Formula; Space group; System; Functional; Remark; Result
chalcopyrite CdSnAs2; I-42d; -; Boltzmann equation in r²SCAN+rVV10; -; "r2SCAN BTE coherent share of κ_lat at 300 K 1.61 %; average phonon linewidth-to-frequency ratio at 300 K from the Boltzmann transport equation with r2SCAN 1.26 %"
tetragonal Cu4TiTe4; I-42m, No. 121; (101) surface plane; r²SCAN+rVV10; may be polar; γ_surf 0.69 J/m^2
orthorhombic CaNiIn4; Cmcm, No. 63; (112) surface plane, no spin; r2SCAN meta-GGA; -; WF 3.92 eV
rhombohedral TmCu3S3; R-3, No. 148; -; HSE06 hybrid DFT; without LO-TO splitting; top zone-centre optical mode 330 cm-1
Zr2Pd2Au; Cmcm; -; r2SCAN meta-GGA; -; calculated band gap Eg 0.00 eV
hexagonal LaRh6Ge4; P-6m2, No. 187; -; r2SCAN meta-GGA; -; "crystal density 10.04 g/cc; energy relative to competing phases -41 meV/atom; cohesive energy per atom 5.52 eV atom⁻¹; electronic density of states at the Fermi level N(EF) 0.34 per eV per atom"
rhombohedral ThNbC2; R-3m, No. 166; -; GGA-PBEsol; -; "ω_log 28.6 meV; London magnetic penetration depth of the defect-free crystal 51 nm; ξ_clean 107 nm; spread of SC gap Δ(k) over the FS 28 %; λ × mean-squared phonon energy 1016 meV²"
monoclinic Ca2Pb3O8; C2/m, No. 12; -; r2SCAN meta-GGA; -; volume 15.3 Å^3/atom
cubic Co8N; Fm-3m, No. 225; (331) surface plane; r2SCAN meta-GGA; -; γ_surf 2.29 J/m^2
2H-BaNiO3; -; -; r²SCAN+U+rVV10; -; "crystal density 6.23 g/cc; energy relative to competing phases -72 meV/atom"
orthorhombic CsErCdTe3; Cmcm, No. 63; temperature: 600; Boltzmann equation in r²SCAN+rVV10; -; average phonon linewidth-to-frequency ratio at 600 K from the Boltzmann transport equation with r2SCAN 5.01 %
monoclinic In2TeS2; Cc, No. 9; -; r²SCAN+rVV10; -; "crystal density 4.80 g/cc; energy relative to competing phases 60 meV/atom; cohesive energy per atom 3.38 eV atom⁻¹"
TiSn9O20; C2/m; -; HSE06 hybrid DFT; -; calculated band gap Eg 3.36 eV
tetragonal Nd2Rh2Pd4B; P4/mmm, No. 123; (100) surface plane; r2SCAN meta-GGA; -; γ_surf 1.70 J/m^2
MgBe2S3; Cc; temperature: 300, mass of: S, mass: 79.0; Boltzmann equation in r²SCAN, with S's mass set to 79; -; "off-diagonal share of the phonon thermal conductivity at 300 K from r2SCAN Boltzmann transport with one atomic species assigned a different mass 0.93 %; r2SCAN BTE 4ph share of heat-carrying phonon scattering at T = 300 K with mass substitution on one element 6.0 %; Λ50 at 300 K (phonon BTE, r2SCAN, mass of one element changed) 140.3 nm; κL along a at 300 K (BTE, r2SCAN, one element's mass modified) 23.61 W m⁻¹ K⁻¹; b-axis lattice thermal conductivity at 300 K (BTE, r2SCAN) with the atomic mass of one element changed 22.82 W m⁻¹ K⁻¹; phonon thermal conductivity in the c direction at 300 K from the BTE with r2SCAN force constants and one element assigned a different mass 23.87 W m⁻¹ K⁻¹"
tetragonal Cd5Te4S; I-4, No. 82; temperature: 300; r2SCAN meta-GGA; -; lattice thermal conductivity along the c axis at 300 K (BTE, r2SCAN) 3.73 W m⁻¹ K⁻¹
Ti2Ag5; I4/mmm; (001) surface; r2SCAN meta-GGA; -; γ_surf 0.97 J/m^2
monoclinic Ti6CSe2; C2/m, No. 12; -; r²SCAN, from the optical spectrum; -; intraband plasma frequency 2.72 eV
monoclinic CuAlSeS; Cc, No. 9; -; r²SCAN+rVV10; -; enthalpy of formation -0.85 eV atom⁻¹
orthorhombic Sr2HfS4; Pbam, No. 55; -; TASK; -; calculated Eg^dir − Eg (TASK) 0.00 eV
chalcopyrite LiGaTe2; -; -; r²SCAN+rVV10; -; "crystal density 4.67 g/cc; energy relative to competing phases -20 meV/atom; cohesive energy per atom 3.13 eV atom⁻¹"
GaS; R3m; -; a calculation of effective masses (r²SCAN on HSE06+D3's structure, without spin-orbit coupling); -; "electron effective mass for density of states calculations 1.28 m_0; valence-band DOS effective mass 0.90 m_0; avg. mh* 0.48 m_0; smallest vertical gap to the next band up among states near the conduction band edge 0.65 eV; electron effective mass in the lightest direction 0.42 m_0; maximum directional electron effective mass 0.51 m_0"
tetragonal Y5SiSe4; I4/m, No. 87; -; r2SCAN meta-GGA; -; ρph(300 K) along the best-conducting direction (r2SCAN, SOC-corrected where applicable) 20.11 μΩ-cm
NaGe2VO6; C2/c; -; r2SCAN meta-GGA; -; "max. atomic moment 1.50 μ_B; μ_0M_s 0.00 T; energy of the lowest non-ferromagnetic order relative to the ferromagnetic state -6 meV per magnetic atom"
orthorhombic InAl2N3; Cmc2_1, No. 36; -; r2SCAN meta-GGA; -; volume 11.9 Å^3/atom
C-type AlP3O9; Cc, No. 9; -; r2SCAN meta-GGA; -; "maximum electromechanical coupling coefficient k_t² 0.0 %; maximum longitudinal piezoelectric strain coefficient 0.2 pC/N; piezoelectric coefficient e33 along the direction of its maximum 0.03 C/m²; largest transverse piezoelectric stress coefficient e31,f of a film clamped in plane 0.04 C/m²; maximum longitudinal piezoelectric voltage coefficient 4.2 mV m/N; max. harvester FoM e31,f²/ε 0.0 GPa"
orthorhombic Li2(OH)I; Pnma, No. 62; -; G0W0@r²SCAN; -; calculated smallest direct gap from G₀W₀, neglecting the electron–hole interaction 7.15 eV
MgV2O6; P-1; -; r²SCAN+U with the gap of HSE06, with independent particles; -; "film k at 365 nm 0.00; optical constant n of the film at a wavelength of 365 nm 2.47"
tetragonal Ba3GaO5; I4/mcm, No. 140; -; r2SCAN meta-GGA; -; total magnetic moment per atom 0.11 μB per atom
orthorhombic ZrSnO4; Cmmm, No. 65; -; r²SCANh; -; total magnetic moment per atom 0.00 μB per atom
orthorhombic MgPdAl; Imma, No. 74; -; G0W0@r²SCAN; -; "inelastic lifetime τ of 2 eV electrons in the G0W0 approximation 10.9 fs; G0W0 electron inelastic scattering length at 2 eV 6.6 nm; G0W0 electron inelastic scattering length at 5 eV 2.6 nm; hot-hole lifetime at 2 eV (G0W0) 11.2 fs; hole IMFP at 2 eV (G0W0) 4.5 nm"
orthorhombic Na2Ga2GeS6; Fdd2, No. 43; (101) surface plane; r2SCAN meta-GGA; -; γ_surf 0.39 J/m^2